{"formula": "tetragonal Fe4Co3Pt", "sg": "P4/mmm", "xc": "PET-OMat-S (machine-learned potential)", "lowest optical-branch frequency at the BZ center (negative for an imaginary mode) [cm^-1]": 109.1}
{"formula": "alpha-Zr", "sg": "P63/mmc", "case": "-2.4% biaxial strain in the (0001) plane", "xc": "r²SCAN", "lowest optical-branch frequency at the BZ center (negative for an imaginary mode) [cm^-1]": 82.65}
{"formula": "orthorhombic AlPS4", "sg": "I222", "case": "ε_biax = +1.6% in the (001) plane", "xc": "DFT-LDA", "lowest optical-branch frequency at the BZ center (negative for an imaginary mode) [cm^-1]": 71.96}
{"formula": "rhombohedral Zn4TeSe3", "sg": "R3m", "xc": "optB88-vdW", "lowest optical-branch frequency at the BZ center (negative for an imaginary mode) [cm^-1]": 24.67}
{"formula": "hexagonal IrCu", "sg": "P-6m2", "case": "ε_biax = +0.75% in the (0001) plane", "xc": "GGA-PBE", "lowest optical-branch frequency at the BZ center (negative for an imaginary mode) [cm^-1]": 98.68}
{"formula": "trigonal LiIn2", "sg": "P-3m1", "xc": "PET-OMAD-S (machine-learned potential)", "lowest optical-branch frequency at the BZ center (negative for an imaginary mode) [cm^-1]": 45.12}
{"formula": "tetragonal Ti2PdZn", "sg": "P4/mmm", "case": "ε_biax = -1% in the (001) plane", "xc": "PET-OMAD-S (machine-learned potential)", "remark": "doubtful: it relaxed to a cell whose proportions differ from the given one's by over 8%", "lowest optical-branch frequency at the BZ center (negative for an imaginary mode) [cm^-1]": 128.1}
{"formula": "NiAs-type TiAs", "sg": "P63/mmc", "xc": "GGA-PBEsol", "lowest optical-branch frequency at the BZ center (negative for an imaginary mode) [cm^-1]": 190.3}
{"formula": "trigonal InAgOTe", "sg": "P3m1", "xc": "MACE-MPA-0 (machine-learned potential)", "remark": "doubtful: it relaxed to a cell whose proportions differ from the given one's by over 8%", "lowest optical-branch frequency at the BZ center (negative for an imaginary mode) [cm^-1]": 29.37}
{"formula": "trigonal Sn2GeSeTe2", "sg": "P-3m1", "xc": "optB88-vdW", "lowest optical-branch frequency at the BZ center (negative for an imaginary mode) [cm^-1]": -67.25}
{"formula": "monoclinic ZnSnF6", "sg": "Pm", "xc": "PBE+D3(BJ)", "lowest optical-branch frequency at the BZ center (negative for an imaginary mode) [cm^-1]": 49.47}
{"formula": "rhombohedral MgZnO2", "sg": "R3m", "xc": "GGA-PBE", "lowest optical-branch frequency at the BZ center (negative for an imaginary mode) [cm^-1]": 132.1}
{"formula": "Al2PAs", "sg": "P-4m2", "case": "on the lattice of Ga2PAs", "xc": "r²SCAN", "lowest optical-branch frequency at the BZ center (negative for an imaginary mode) [cm^-1]": 133.0}
{"formula": "wurtzite AlN", "sg": "P63mc", "xc": "GGA-PBE", "lowest optical-branch frequency at the BZ center (negative for an imaginary mode) [cm^-1]": 237.6, "relative permittivity ε_r (electronic contribution, averaged over directions)": 4.505, "zero-frequency electronic refractive index (directional average)": 2.122, "n_e − n_o": 0.052, "measured": "electronic permittivity = 4.6, refractive index = 2.2 (wurtzite, 300 K)"}
{"formula": "ferroelectric LiNbO3", "sg": "R3c", "case": "ε_biax = -1% in the (10-10) plane", "xc": "GGA-PBEsol", "lowest optical-branch frequency at the BZ center (negative for an imaginary mode) [cm^-1]": 149.0, "relative permittivity ε_r (electronic contribution, averaged over directions)": 5.527, "zero-frequency electronic refractive index (directional average)": 2.351, "measured": "unstrained LiNbO3 (R3c): electronic permittivity = 4.5 (single crystal, at 1060 nm, square of refractive index at 1.06 um), refractive index = 2.2 (at 1550 nm)"}
{"formula": "Ni2MnIn", "sg": "Fm-3m", "xc": "GGA-PBEsol", "lowest optical-branch frequency at the BZ center (negative for an imaginary mode) [cm^-1]": 157.3}
{"formula": "monoclinic ZrPtS4", "sg": "C2/m", "xc": "optB88-vdW", "lowest optical-branch frequency at the BZ center (negative for an imaginary mode) [cm^-1]": -120.0}
{"formula": "rhombohedral MgGeN2", "sg": "R3m", "xc": "DFT-LDA", "lowest optical-branch frequency at the BZ center (negative for an imaginary mode) [cm^-1]": 153.6}
{"formula": "YSi2NbO8", "sg": "I-4", "xc": "SevenNet-0+D3(BJ) (machine-learned potential)", "lowest optical-branch frequency at the BZ center (negative for an imaginary mode) [cm^-1]": 152.7}
{"formula": "rhombohedral KNbSe3", "sg": "R3m", "xc": "GGA-PBE", "lowest optical-branch frequency at the BZ center (negative for an imaginary mode) [cm^-1]": 39.75}
{"formula": "orthorhombic SnSi4C5", "sg": "Imm2", "xc": "PET-OMAD-S (machine-learned potential)", "lowest optical-branch frequency at the BZ center (negative for an imaginary mode) [cm^-1]": 144.2}
{"formula": "cubic PbHfO3", "sg": "Pm-3m", "case": "Pmmm initial structure", "xc": "GGA-PBEsol", "lowest optical-branch frequency at the BZ center (negative for an imaginary mode) [cm^-1]": -111.8, "relative permittivity ε_r (electronic contribution, averaged over directions)": 6.706, "zero-frequency electronic refractive index (directional average)": 2.590, "n_e − n_o": 0.000}
{"formula": "tetragonal KLaHf2O6", "sg": "P4/mmm", "xc": "MACE-MPA-0 (machine-learned potential)", "lowest optical-branch frequency at the BZ center (negative for an imaginary mode) [cm^-1]": -68.72}
{"formula": "CuAu-ordered InGaP2", "sg": "P-4m2", "xc": "PBE+D3(BJ)", "lowest optical-branch frequency at the BZ center (negative for an imaginary mode) [cm^-1]": 76.81}
{"formula": "cubic La2O3", "case": "ε_biax = +1.6% in the (111) plane", "xc": "GGA-PBEsol", "lowest optical-branch frequency at the BZ center (negative for an imaginary mode) [cm^-1]": 76.58, "relative permittivity ε_r (electronic contribution, averaged over directions)": 4.324, "zero-frequency electronic refractive index (directional average)": 2.079, "n_e − n_o": 0.011, "measured": "unstrained La2O3 (P-3m1): electronic permittivity = 4 (refractive index squared); unstrained La2O3 (phase not stated): refractive index = 1.88 (at 525 nm, approximate, for 500-550 nm)"}
{"formula": "InGaSe2", "sg": "R3m", "xc": "MACE-MPA-0+D3(BJ) (machine-learned potential)", "lowest optical-branch frequency at the BZ center (negative for an imaginary mode) [cm^-1]": 51.69}
{"formula": "hexagonal BiTeCl", "sg": "P63mc", "case": "uniaxial [0001] strain of +0.75%", "xc": "rVV10", "lowest optical-branch frequency at the BZ center (negative for an imaginary mode) [cm^-1]": 20.09}
{"formula": "hexagonal BaTiO3", "case": "uniaxial [1-100] strain of -2%", "xc": "PET-MAD-S 1.6 (machine-learned potential)", "lowest optical-branch frequency at the BZ center (negative for an imaginary mode) [cm^-1]": -121.5}
{"formula": "rhombohedral AlCo", "sg": "R-3m", "xc": "GGA-PBE", "lowest optical-branch frequency at the BZ center (negative for an imaginary mode) [cm^-1]": 202.4}
{"formula": "Cu5NiSn2", "sg": "Pmm2", "xc": "PET-OMat-S (machine-learned potential)", "lowest optical-branch frequency at the BZ center (negative for an imaginary mode) [cm^-1]": 76.71}
{"formula": "NaCrP2S7", "sg": "C2", "xc": "PET-OMat-S (machine-learned potential)", "lowest optical-branch frequency at the BZ center (negative for an imaginary mode) [cm^-1]": 39.22}
{"formula": "rhombohedral SnSi7", "sg": "R3", "case": "pressure: 1.5 GPa", "xc": "GFN1-xTB (tight binding)", "lowest optical-branch frequency at the BZ center (negative for an imaginary mode) [cm^-1]": 63.68}